First-principles data

Crystal & Symmetry & System & Functional & Result \\
\hline
Sr5AgO6 & C2/m & (010) surface, 5.3 Å film & PBEsol & DOS near E$_F$ (about ±0.2 eV) 0.309 states/eV per atom \\
Al6 Co5 Ir1 (010) & #65 & 12.1 Å thick & r2SCAN & DOS near E$_F$ (about ±0.2 eV) 0.449 states/eV per atom \\
Fe2 Ni2 Pd1 Pt1 (110) & #123 & 7.4 Å thick & r2SCAN+rVV10 & DOS near E$_F$ (about ±0.2 eV) 0.944 states/eV per atom; spin polarisation in the vicinity of the Fermi level -60.59 %; maximum local spin moment 3.355 μ_B \\
Cu4 Pd5 W1 (110) & #123 & 7.9 Å thick & HSE06 & DOS near E$_F$ (about ±0.2 eV) 0.359 states/eV per atom \\